formula & space group & system & method & remark & result \\
\hline
gas-phase reaction ReCl₅ + N₂H₄ → Re(NH₂NH)Cl₄ + HCl & - & - & ωB97X-D3(BJ) & - & Re-N distance (new bond in the first product) 1.85 Å; Re-N Mayer bond order (new bond in the first product) 1.52; Hirshfeld charge on the Re in the first product 0.47 e; H-Cl distance (new bond in the second product) 1.28 Å; H-Cl Mayer bond order (new bond in the second product) 0.99 \\
CCCHC(C)O* on Al/Cu-terminated η2-CuAl(001), Miller indices in the b < c < a setting & - & - & rev-vdW-DF2 & the surface itself rearranges & net Bader charge on the adsorbate -3.29 e; work function change on adsorption (one adsorbate per 1.23 nm²) 0.35 eV; highest harmonic wavenumber of the adsorbate 3044 cm-1 \\
Ir thermal ALD (Ir(EtCp)(CHD)/purge/CH₃OH/purge) on Ir(211) & - & doses: 10 Pa for 2 s then 100 Pa for 10 s, with 5 s purges, chd: 1,3-cyclohexadiene & a mean-field microkinetic model on rev-vdW-DF2 (worse than guessing on published processes) & this model missed its lab check; every site acts as a step edge in the model; the precursor already loosens a ligand as it lands; the model has no sink for the precursor's carbon, so any that stays limits growth; no growth of Ir, with solid C favoured; that may be false, as this functional puts deposition too far uphill & net Ir growth per cycle (100 °C) 0.00 atoms/nm²; net Ir growth per cycle (200 °C) 0.00 atoms/nm²; net Ir growth per cycle (300 °C) 0.00 atoms/nm² \\
aqueous oxalic acid attack breaking the W-O bond of WO₂(OH)-OWO₂OH (WO₃ cluster model) & - & 3 further explicit waters, etchant at 1 mol/L, a path on which the metal first binds the new group & B3LYP-D4/C-PCM & this method missed its lab check; the metal has fewer neighbors than in many solids, so may react far more easily than its film; the metal may hold too few waters; ωB97M-V's barriers on metals are below measured ones; forms with a further bridge, which can be much lower, were left out & Gibbs energy rise at 25 °C (between the two points that set ωB97M-V's barrier) 43.3 kJ/mol \\
vitreous GeSe₂ & - & reaction Ge-Se + NH3 → Ge-NH2 + H-Se of one molecule with one Ge-Se bond, at one 2.4 Å bond picked for a low product, with the attacked Ge bonded to 4 Se, and the leaving Se to 1 Se and 1 Ge at an angle of 108° to the bond & PBE0-D3(BJ) on r2SCAN+rVV10 geometries & a learned potential made the glass; the highest of 2 saddles; a higher saddle may lie on the way & calculated gap of the cell at Γ (at the transition state) 2.16 eV \\
Zn₂SnO₄ (P₄₁₂₂) doped with Ti on 3.12% of the Zn sites (7.7×10²⁰ cm⁻³) & - & periodic array of neutral dopants, site beside 6 O, at the undoped r2SCAN lattice, no spin-orbit coupling & LAK on r2SCAN geometries & the same calculation in HSE06 missed its lab check & optical effective mass along c (undoped host with as many electrons in rigid bands) 0.403 m_e; optical effective mass perpendicular to c (undoped host with as many electrons in rigid bands) 0.398 m_e \\
amorphous In-Ga-Zn oxide (In:Ga:Zn = 1:1:2) & - & O atom (bonded to 2 Ga and 1 Zn; 2.59 Å from the defect) at interstitial H (charge -1; as a hydroxyl; nearest metals Zn at 2.5 Å, Ga at 2.5 Å, Zn at 2.6 Å, Ga at 2.7 Å and Zn at 2.8 Å) & r2SCAN & not checked against measurements; a learned potential made the glass; metals trap two of the electrons, and in HSE06 such forms are almost never as stable as charge +1; includes a lasting rearrangement of the glass; without the cell's charged background, about 0.2 eV higher per unit of positive charge; with the core hole its sign may differ & initial-state O 1s binding-energy shift (relative to its element's mean in the defect-free film) -0.14 eV; initial-state O 1s binding-energy shift (relative to the same atom without the defect) 0.05 eV \\
gaseous Ni(dmamp)2 & - & name: bis(1-dimethylamino-2-methyl-2-propoxo)nickel & G0W0@ωB97X-D3(BJ)//ωB97X-D3(BJ) & not checked against measurements & binding energy of occupied level 31 (counted from the highest, with levels of like energy grouped) 28.3 eV; binding energy of occupied level 32 (counted from the highest, with levels of like energy grouped) 29.1 eV; binding energy of occupied level 33 (counted from the highest, with levels of like energy grouped) 29.3 eV \\
reconstructed (101) surface of α-cristobalite SiO₂ with NH₂, with 3.7 HF per nm² adsorbed & - & 1.63 nm² cell & r2SCAN+rVV10 & the surface is metastable, as it has a lower form & mean Bader charge before the modification (surface Si bonded to 1 F of the added atoms) 3.33 e; mean Bader charge after the modification (surface Si bonded to 1 F of the added atoms) 3.37 e; mean length of the intact back bonds to O before the modification (surface Si bonded to 1 F of the added atoms) 1.623 Å; mean length of the intact back bonds to O after the modification (surface Si bonded to 1 F of the added atoms) 1.607 Å \\
ScAl & Pm-3m & free-standing 0.95 nm thick (110) film, 4 atomic layers & RPBE on rescaled r2SCAN geometries & not checked against measurements & excess energy over the bulk crystal (0 K) 0.294 eV/atom; excess energy per nominal surface area (0 K) 1.15 J/m² \\
TiTaN2 & I41/amd & interstitial Pd, an ordered alloy & optB86b-vdW on r2SCAN geometries & not checked against measurements & solution energy (against bulk Pd) 8.81 eV \\
AlAs & F-43m & under a constant hydrostatic pressure of 4 GPa, in tension along [100], other stresses relaxed, stress and strain counted from the hydrostatic state & r2SCAN & - & true tensile stress (at 15% tensile strain) 15.6 GPa; true tensile stress (at 17.5% tensile strain) 18.5 GPa; true tensile stress (at 20% tensile strain) 21.3 GPa; true tensile stress (at 22.5% tensile strain) 23.9 GPa; true tensile stress (at 25% tensile strain) 26.2 GPa \\
(100) surface of Si₀.₅Ge₀.₅ with each dimer capped by OH at silicon and H at germanium, the groups alternating sides along the row & - & C atom (in C2H5Zn; bonded to 2 H, C and Zn) of the adsorbed product of the step O-H* + ZnEt2 → O-ZnEt* + C2H6, coverage 0.82 per nm² & r2SCAN ΔSCF on r2SCAN+rVV10 geometries & not checked against measurements; one random arrangement of the alloy; the product may have lower forms & core-level C 1s binding-energy shift (relative to C bonded to 2 H, C and Zn in gaseous ZnEt2) -0.52 eV; initial-state part of the C 1s shift (relative to C bonded to 2 H, C and Zn in gaseous ZnEt2) 0.79 eV; final-state (screening) part of the C 1s shift (relative to C bonded to 2 H, C and Zn in gaseous ZnEt2) -1.31 eV \\
the gas-phase reaction WCl4(NMe2)2 → WCl3(NMe2)2 + Cl & - & - & a collision-limit estimate on ωB97M(2)//PBE0-D3(BJ) & not checked against measurements & log10 of an upper bound on the high-pressure rate constant in s⁻¹ (400 °C) -2.4 \\
HfF₄(100) slab & - & ligand transfer F* + Zn(CH3)2 → CH3* + ZnF(CH3), which hands CH3 to a top Hf atom (originally bonded to 6 F), 1.52 nm² cell & RPBE//r2SCAN+rVV10 & r2SCAN+rVV10 missed its lab check on barriers; the saddle covers only part of the step; the saddle may be that of another motion & activation barrier (from the adsorbed state) 0.23 eV; transition-state energy (relative to the separated reactants) 0.51 eV; reverse barrier (from the adsorbed products) -0.02 eV; overall barrier (largest rise from any state to a later one, desorption included) 1.26 eV \\
reaction Ti(CH3)2Cp2* + H* → Ti(CH3)Cp2* + CH4* on N/Ti-terminated TiN(100) & - & - & rev-vdW-DF2 & this method missed its lab check & activation barrier from the separately adsorbed reactants 0.88 eV \\
interstitial B at the coincidence interface of Al3Sc(111) with Si-terminated 3C-SiC(111) & - & one solute atom per 1.16 nm², matched at 4:13 surface cells, rotated by 13.9°, SiC strained by 4.1% and 4.1% & PBEsol & the same calculation in r2SCAN missed its lab check; an idealized interface, with no sites tried inside the SiC; the conductor would break within itself first; includes a transfer of charge that parted faces wouldn't have & Rice-Wang change in the work of separation per solute atom (negative if embrittling) (solute on the SiC fracture surface) -1.43 eV \\
amorphous mixed oxide of indium, gallium and zinc in the atomic proportions 5:1:6 & - & In atom (bonded to 5 O; 3.99 Å from the defect) at an O vacancy holding two H (charge 0; as two H on metals; the missing O was bonded to 4 Zn; nearest metals Zn at 1.9 Å, Zn at 1.9 Å, Zn at 1.9 Å, Zn at 2.2 Å and Ga at 3.5 Å) & r2SCAN & such values missed their lab check, which had only other elements; a learned potential made the glass & quadrupole coupling C_Q of ¹¹⁵In 201 MHz; field-gradient asymmetry η 0.79 \\
transition state in the aqueous oxidation of the Si-H bond of SiH(CH3)2-H (a cluster model of hydrogen-rich SiC or SiCO) by H2O2 & - & 3 further explicit waters, etchant at 1 mol/L, one-step oxidation; at this point: Si-O forms, H-O forms, Si-H breaks and O-O breaks & ωB97M-V/SMD//B3LYP-D4 & - & Si-H Wiberg bond order (bond to the leaving group) 0.72; intrinsic atomic orbital charge on the central Si 1.12 e; intrinsic atomic orbital charge on the leaving H -0.16 e; Si-O Wiberg bond order (forming bond) 0.36 \\
a-GaZnO (Ga:Zn = 1:1) & - & O atom (bonded to 3 Ga; 3.17 Å from the defect) at an O vacancy (charge 0; the missing O was bonded to 2 Ga and 1 Zn; nearest metals Zn at 1.4 Å, Ga at 1.7 Å, Ga at 3.0 Å, Ga at 3.1 Å and Ga at 3.4 Å) & HSE06 on r2SCAN geometries & such values missed their lab check; a learned potential made the glass & quadrupole coupling C_Q of ¹⁷O 5.88 MHz \\
aqueous cleavage of the Zn-O bond of Zn(OH)(H2O)2-OZn(OH)(H2O)2 (a cluster model of an oxide of In, Ga, Zn or Sn, such as IGZO or ITO) by HF with H3O⁺ & - & 3 further explicit waters, etchant at 1 mol/L, its parts already together, a path on which the metal first binds the new group & PBE0-D3(BJ)/SMD//B3LYP-D4 & this method missed its lab check; includes the metal's uptake of water; the metal may hold too few waters; forms with a further bridge, which can be much lower, were left out & Gibbs energy of the reactant complex relative to the separated reactants (25 °C) -89.0 kJ/mol; Gibbs energy of the first transition state relative to the separated reactants (Zn-F forms, 25 °C) -78.2 kJ/mol; Gibbs energy of the second transition state relative to the separated reactants (Zn-O breaks, 25 °C) -60.4 kJ/mol \\
bare (110)-oriented Mo & - & band of the wag of CH2 bonded to C and three Mo (one mode per cell) at the reacting site before the step Et* + H* → C2H6 (earlier: C2H6 dissociates at a bond to H), 1.1 nm² cell & r2SCAN+rVV10 & - & share of the named motion in the band 68 % \\
diamond cubic Si & Fd-3m & In on Si's site next to interstitial Cr, net spin 4 μB at charge +1 and 5 μB at charge 0 & HSE06 & such barriers missed their lab check, and real ones can be far lower & Marcus capture barrier (electron capture at charge +1) 1.40 eV; Marcus capture barrier (hole capture at charge 0) 0.17 eV \\
neutral aqueous hydrolysis of ScCl₂(H₂O)–NHSc(OH)₂(H₂O) (a cluster mimicking ScN) at the Sc–N bond & - & 3 further explicit waters, in pure water, hydrolysis & ωB97M-V/C-PCM//B3LYP-D4 & this method missed its lab check; includes the metal's uptake of water; the metal may hold too few waters; forms with a further bridge, which can be much lower, were left out & Gibbs energy of the reactant complex relative to the separated reactants (25 °C) -139.0 kJ/mol; Gibbs energy of the transition state relative to the separated reactants (Sc-N breaks and H transfer, 25 °C) -65.8 kJ/mol; Gibbs energy of the product complex relative to the separated reactants (25 °C) -192.5 kJ/mol \\